When the Si_Al–v_Al center in AlN (aluminium nitride) (charge -1, spin 1/2, about C1 symmetry, nucleus: Al with 4 N at 1.86 to 1.89 Å, 1.88 Å from the atom with the most spin) is calculated with DD-PBE0 on HSE06 geometries, the ²⁷Al quadrupolar coupling constant is -4.41 MHz and the N↑ − N↓ in the atom's Voronoi cell is 0.003 electrons.